Sc2NiPt3 in Cmmm by r²SCAN → K$_0$ 179 GPa
ZnTiZrN in Cmcm by r²SCAN → K$_0$ 162 GPa